Computed values

r²SCAN+rVV10 gives the (11-20) ZnCN2 surface [No. 166] a surface energy of 0.71 J m-2.
HSE06 gives Cu2ZnSnTe3Se [No. 8] a volume of 27.5 Å3/atom.
r²SCAN gives Ba2Al3Si [No. 25] a ΔHf of -0.37 eV/atom.
r²SCAN+rVV10 with independent particles and HSE06's gap, at 589 nm gives KGd(CO3)2 [No. 15] (gap: HSE06, wavelength: 589, thickness: 500) an index of refraction at λ = 589 nm (if hν is below the direct bandgap) of 1.66 and a birefringence at 589 nm (if below the direct band gap) of 0.129.
HSE06 gives SrGa4O7 [No. 15] a ΔHf of -2.19 eV/atom.
PBEsol predicts that Ta5NbC4 [C2/m] has a K0 of 276 GPa.
r²SCAN gives the (1 0 2) Er2Cu3Si surface [No. 25] a r2SCAN E_ads(CO2, molecular) of -2.61 eV.
r²SCAN predicts that Ba3SnO5 [I4/mcm] has a mass density of 6.11 g/cm3, an E_hull (compound itself excluded from the hull) of 111 meV per atom and a crystal binding energy relative to isolated atoms of 5.15 eV/atom.